Computed values

Co at the Σ9 (221)[1-10] symmetric tilt grain boundary in fcc Cu, 1.3 solute atoms per nm²
functional: PBEsol
remark: the same calculation in r2SCAN missed its lab check; the solute's site lies off the boundary plane
minimum segregation energy over all sites, relative to the most stable bulk Cu site (negative if bound): 0.00 eV